Computed values

We ran PBEsol ΔSCF on r2SCAN+rVV10 geometries on an F atom (in F5W; bonded to W, and to Hf of the surface; F-W 1.98 Å, F-surface Hf 2.17 Å) of the adsorbed product of the step WF6 → WF5* + F* on pristine monoclinic HfO2(-111) (adsorbed at an areal density of 0.76/nm²) (remark: its lab check passed, but had no case like this; the product may have lower forms) and found that its F 1s core ionization energy (relative to the vacuum level of the surface with no adsorbate, calibrated using one experimental peak) is 691.03 eV.